Formula & Space group & Case & Functional & Remark & Result \\
\hline
Si(100)-(2×1) with H-Si-Si-H surface dimers (one H per dimer atom) & - & reaction Si-H* + Ru(EtCp)2 → Si-Ru(EtCp)* + EtCpH (Ru(EtCp)2 = bis(ethylcyclopentadienyl)ruthenium) at a full inhibitor layer of butylphosphonic acid (bound by BuPO3H2 + H* → PC4H10O3* + H2; 5.1 per nm²), less one molecule per cell,, 10 Pa gas pressure, 1.18 nm² cell & transition-state theory on rev-vdW-DF2//r2SCAN+rVV10 & not checked against measurements; a structure isn't fully relaxed; a surface atom is drawn up, over an unknown barrier; from a constrained structure, not a true saddle; its electronic state is in doubt; other bonds change too; with estimated vibrations & lg(k/s⁻¹) for the reaction starting from the adsorbed state, 250 °C -50.1 \\
gaseous Zr(NEt2)4⁺ & - & doublet, cation of: tetrakis(diethylamido)zirconium & ωB97X-D3(BJ) & - & shortest distance from the central zirconium atom to a ligand nitrogen atom 2.002 Å; longest Zr–N distance from the central atom to a ligand 2.302 Å; N-Zr-N bond angle (min.) 101 °; widest N–Zr–N angle 115 ° \\
La2 Ni2 Zn1 & Immm, orthorhombic & r2SCAN-optimized geometry with lattice parameters a < b < c & r2SCAN meta-GGA & - & G/A (ballistic) across (001) 0.350 ×10¹⁵ S/m²; G/A (ballistic) across (100) 0.562 ×10¹⁵ S/m²; G/A (ballistic) across (010) 0.491 ×10¹⁵ S/m²; G/A (ballistic) across (110) 0.520 ×10¹⁵ S/m²; G/A (ballistic) across (101) 0.528 ×10¹⁵ S/m²; G/A (ballistic) across (011) 0.469 ×10¹⁵ S/m² \\
low (α) cristobalite SiO$_{2}$(101) with 4.9 nm⁻² single silanols, after Cl substitution of 0.6 nm⁻² OH & - & reaction OH(surface) + 1/2 Cl2(g) → Cl(surface) + 1/2 O2(g) + 1/2 H2(g), cell area 1.63 nm² & HSE06//r2SCAN+rVV10 & not checked against measurements & avg. reaction energy, zero to current coverage 1.80 eV \\